DFT results

1. orthorhombic Mn2B (010) surface (space group Fddd), 5.3 Å film: DFT-r2SCAN (remark: doubtful) mean NN distance 2.070 Å, slab thickness between the outermost nuclei 5.172 Å, minimum nearest-neighbour distance 1.989 Å
2. CrAs2 (space group C2/m), (100) surface, 15.3 Å film: DFT-PBEsol mean NN distance 2.451 Å, slab thickness between the outermost nuclei 13.73 Å, minimum nearest-neighbour distance 2.391 Å